Calculated properties

DFT-r2SCAN run on diniobium nitride (Nb2N) in P-31m, In diffusion via vacancies, Nb-site substitutional–vacancy pair, vacancy also on the Nb site (remark: not checked against measurements; activation energies built on it missed their lab check) finished: activation energy for migration within the (001) plane = 3.33 eV, Em (3D), upper bound = 3.81 eV, energy of the highest solute–vacancy exchange transition state above the lowest-energy solute–vacancy pair = 0.92 eV
rev-vdW-DF2 with HSE06 band edges run on ferroelectric lithium niobate, point defect Pd_i, each chemical potential set to the energy per atom of the pure element (remark: a lower state may be missing; an unsure finite-size correction; the guest may have taken a host atom's site; not checked against measurements) finished: defect formation energy at mid-gap = 2.08 eV, defect charge state q (EF at midgap) = 4 e
RPBE on r2SCAN geometries run on Cl/Si(100)-(2×1) (two Cl per dimer, one on each atom), one impact of a neutral 25 eV He atom, vertical incidence, aimed 0.1 Å from the highest Si, line passing 0.75 Å from an Cl at z = +1.9 Å and 0.10 Å from an Si at z = 0 (z up from the top), slab 0 K (remark: not checked against measurements; one trajectory, not a mean) finished: net energy change of the relaxed slab plus any departed species at rest, relative to the pristine slab and the free projectile = 3.62 eV
DFT-HSE06 run on α-bismuth selenide, point defect Cr_Bi finished: dNN(Cr–Se) at q = 0 = 2.58 Å, magnitude of the Cr displacement from its lattice site for defect charge 0 = 0.32 Å
DFT-r2SCAN run on a-InGaZnO (In:Ga:Zn = 2:3:1), O atom (bonded to 1 Ga and 2 Zn; 3.44 Å from the defect) at an O vacancy (charge 0; the missing O was bonded to 1 In and 2 Ga; nearest metals Ga at 1.6 Å, In at 1.7 Å, Ga at 2.8 Å, Ga at 3.2 Å and Ga at 3.6 Å) (remark: not checked against measurements; a learned potential made the glass; includes a lasting rearrangement of the glass; with the core hole its sign may differ) finished: initial-state O 1s core-level binding energy shift relative to the O average in the defect-free film = -0.83 eV, O 1s BE shift (initial state only, same atom, defective minus pristine) = -0.01 eV
harmonic transition-state theory on RPBE//rev-vdW-DF2 run on elementary step CHCCHCC* + * → CHCC* + CHC* on Al-terminated NiAl(100) (remark: the barrier may be too low, as DFT didn't follow the whole path) finished: log10 of the rate constant of the forward reaction in s⁻¹ at 200 °C = -3.5, log10 of the rate constant of the forward reaction in s⁻¹ at 300 °C = -0.6, log10 of the rate constant of the forward reaction in s⁻¹ at 400 °C = 1.4, log10 of the backward rate constant in site⁻¹ s⁻¹ at 300 °C and unit coverages = 0.4
r2SCAN+rVV10 run on single-layer NbOCl2 with the NbOI2-type structure, at +4% strain along the halogen-bridged axis with the other axis held, uniform polarization reversal at fixed lattice, at the transition state (remark: not checked against measurements) finished: min. Nb-O bond length (Nb CN 6) = 1.82 Å, longest Nb-O distance for 6-coordinate Nb = 2.05 Å, min. Nb-Cl bond length (Nb CN 6) = 2.45 Å, longest Nb-Cl distance for 6-coordinate Nb = 2.55 Å
BEEF-vdW on rev-vdW-DF2 geometries run on bare Co(0001) substrate, ordered monolayer of the alkyne C8H6 (R-C≡CH → RCC* + ½ H2, R = phenyl), molecular coverage 3.17 nm⁻², 1 per periodic cell (remark: this kind of calculation missed its lab check; such changes were mostly too negative) finished: ΔΦ = -1.04 eV
r2SCAN on HSE06 geometries run on IGZO (InGaZnO4) in P2/m, N_O–W_In complex, Ga and Zn ordered in rows, charge +1, spin 1/2, on the In site with 6 O at a mean 2.19 Å and the O site with 1 Ga and 3 In at a mean 2.15 Å, about Cs symmetry (remark: sensitive to the k-mesh) finished: total spin-up minus spin-down population of the Ga atoms = 0.00 electrons, total spin-up minus spin-down population of the In atoms = 0.05 electrons, total spin-up minus spin-down population of the N atoms = -0.03 electrons, total spin-up minus spin-down population of the O atoms = 0.22 electrons, total spin-up minus spin-down population of the W atoms = 0.75 electrons, total spin-up minus spin-down population of the Zn atoms = 0.01 electrons
r2SCAN+rVV10 run on polar orthorhombic (Pca21) HfO2 with Ce on 12.5% of the cation sites, clamped to the polar phase's (111) plane at -2% biaxial strain, in its own lowest orientation, one quasi-random Hf28Ce4O64 cell finished: crystal volume per cation-sublattice site = 33.43 Å^3, mean in-plane stress (tensile positive) = -7.7 GPa
ωB97X-D3(BJ) run on the transition state of the gas-phase protolysis MoH2Cp2 + (CH3)3CNH2 → MoH((CH3)3CNH)Cp2 + H2, singlet path finished: imag. freq. (abs. value) = 519 cm⁻¹, net charge of the first reactant fragment from Hirshfeld population analysis = -0.13 e
ωB97M-V/C-PCM//B3LYP-D4 run on OH⁻-mediated cleavage of the Si–N bond in the Si-rich SiN_x cluster Si(SiH3)3–NHSiH3 in aqueous solution, 3 extra explicit H2O, [etchant] = 1 M, associative pathway (remark: this method missed its lab check) finished: G(reactant complex) − G(separated reactants) at 25 °C = 31.9 kJ mol⁻¹, Gibbs free energy change at 25 °C from the separated reactants to transition state 1 (Si-O bond-forming step) = 34.8 kJ mol⁻¹, G(adduct intermediate) − G(separated reactants) at 25 °C = 11.7 kJ mol⁻¹, free-energy change from the separated reactants to the second transition state (Si–N bond scission accompanied by hydrogen transfer) at 25 °C = 60.7 kJ mol⁻¹, ΔG of the product complex vs. separated reactants (25 °C) = -25.0 kJ mol⁻¹
ωB97M-V/SMD//B3LYP-D4 run on the aqueous cleavage of the Ti-O bond of TiF3-OSi(OH)3 (a cluster model of a silicate of Ti) by water, 3 further explicit waters, in pure water, hydrolysis (remark: this method missed its lab check; rough, as its top isn't a saddle; the metal has fewer neighbors than in many solids, so may react far more easily than its film; the metal may hold too few waters; ωB97M-V's barriers on metals are below measured ones; forms with a further bridge, which can be much lower, were left out) finished: Gibbs free energy barrier at 25 °C (largest rise from the reactants or any preceding minimum) = 39.7 kJ mol⁻¹, log10 k (Eyring, per bond, k in s⁻¹, 25 °C, pure water) = 5.8
RPBE//rev-vdW-DF2 run on HCO on CH2CHCH2-precovered Mo(321) (2.7 CH2CHCH2/nm²), 1.11 nm² of surface per periodic cell (remark: the same calculation in rev-vdW-DF2 missed its lab check on clean surfaces) finished: formation energy w.r.t. CH4(g) + H2O(g) + H2(g) = 1.31 eV, adsorption energy penalty vs. the clean surface (positive = weaker binding) = 0.42 eV
PBE0-D3(BJ) on r2SCAN+rVV10 geometries run on amorphous ZnSnO3, reaction Zn-O + NH3 → Zn-NH2 + H-O of one molecule with one Zn-O bond, at one 2.01 Å bond picked for a low transition state, with the attacked Zn bonded to 4 O, and the leaving O to 2 Sn and 1 Zn at angles of 98° and 132° to the bond (remark: not checked against measurements; a learned potential made the glass; other bonds change too; the search is unsure in glasses with a metal; the energy may include a settling of the glass) finished: reactant complex energy with respect to the isolated molecule and the empty glass = -0.01 eV
PBE0-D3(BJ) on a saddle from the learned potential OrbMol-v2 run on gas-phase ligand exchange Ir(cod)Cp + AlCl3 → Ir(cod)Cl + AlCpCl2, cod: 1,5-cyclooctadiene (remark: not checked against measurements; DFT didn't confirm this saddle) finished: Eel(TS) − Eel(separated reactants) for singlet step 1 of 2 = -1.1 kJ mol⁻¹
DFT-PBEsol run on nickel monosilicide (NiSi) in Pnma, Cl randomly substituted for Si, 6.2 defects per 100 lattice sites, i.e. 12% of the Si sublattice finished: RMS atomic displacement from lattice sites = 0.15 Å, largest principal lattice strain in any cell vs. the perfect crystal at the same volume (±2 points) = 1.5 %
DFT-HSE06 run on monoclinic hafnium oxide in P21/c, Sr_Hf–W_Hf complex, charge -2, spin 1, about C1 symmetry, nucleus: Hf with 7 O at 2.04 to 2.24 Å, 3.53 Å from the atom with the most spin finished: integrated spin magnetization in the atom's Voronoi volume = 0.003 electrons, d-orbital spin population in the atom's PAW sphere = 0.003 electrons
LAK on r2SCAN geometries run on a-InGaZnO (In:Ga:Zn = 1:3:2), O atom (of a hydroxyl; neighbours Zn at 2.08 Å (which has 4 O), Zn at 2.08 Å (4 O), In at 2.17 Å (6 O); H at 0.987 Å; 0.99 Å from the defect) at interstitial H (charge +1; as a hydroxyl; nearest metals Zn at 2.5 Å, Zn at 2.5 Å, In at 2.6 Å, In at 2.7 Å and In at 2.8 Å) (remark: such values missed their lab check; a learned potential made the glass) finished: ¹⁷O C_Q = -5.38 MHz, quadrupolar asymmetry parameter ηQ = 0.23
HSE06 on r2SCAN geometries run on amorphous Ga-Zn oxide (Ga:Zn = 1:5), Zn atom (bonded to 4 O; to 5 O without the defect; 2.37 Å from the defect) at an O vacancy holding one H (charge -1; as H on metal; the missing O was bonded to 4 Zn; nearest metals Zn at 1.6 Å, Zn at 1.8 Å, Zn at 1.8 Å, Zn at 2.5 Å and Zn at 3.4 Å) (remark: such values missed their lab check; a learned potential made the glass; metals trap two of the electrons, and in HSE06 such forms are almost never as stable as charge +1; the sign means little, as η is near 1) finished: electric quadrupole interaction constant C_Q(⁶⁷Zn) = -20.6 MHz
G0W0@ωB97X-D3(BJ)//ωB97X-D3(BJ) run on gaseous VI4, name: vanadium tetraiodide (remark: not checked against measurements) finished: binding energy of the occupied level numbered 1 from the HOMO, degenerate sets counted once = 8.8 eV, binding energy of the occupied level numbered 2 from the HOMO, degenerate sets counted once = 9.5 eV, binding energy of the occupied level numbered 3 from the HOMO, degenerate sets counted once = 10.7 eV, binding energy of the occupied level numbered 4 from the HOMO, degenerate sets counted once = 10.7 eV, binding energy of the occupied level numbered 5 from the HOMO, degenerate sets counted once = 10.8 eV, binding energy of the occupied level numbered 6 from the HOMO, degenerate sets counted once = 11.0 eV
rev-vdW-DF2 run on NiCp(NO) adsorbed on Ni-terminated δ-Ni2Si(100) (axes b < a < c) precovered with 13.4 Si per nm², 1.05 nm² of surface per periodic cell (remark: this method missed its lab check on clean surfaces; an adsorbed state may be short-lived) finished: E_ads (negative if bound) = -2.79 eV
DFT-HSE06 run on H_O in a-InYO (In:Y = 5:1) (remark: a learned potential made the glass; not checked against measurements; in r2SCAN it would probably ionise first at some sites) finished: σ_sites of the minimum single-hop barrier for H moving from a metal to a hydroxyl, q = +1 = 0.39 eV, standard deviation of the minimum single-jump activation energy across sites (H hopping among metals, charge +1) = 0.74 eV
PBE0-D3(BJ) on r2SCAN+rVV10 geometries run on amorphous phase of Y2O3, reaction Y-O + HBr → Y-Br + H-O of one molecule with one Y-O bond, at one 2.28 Å bond picked for a low transition state and for a low product, with the attacked Y bonded to 5 O, and the leaving O to 4 Y at angles of 92°, 92° and 132° to the bond (remark: a learned potential made the glass; the molecule falls apart with no barrier; the attacked bond doesn't fully break) finished: computed Γ-point electronic gap of the cell in the reaction's final state = 5.86 eV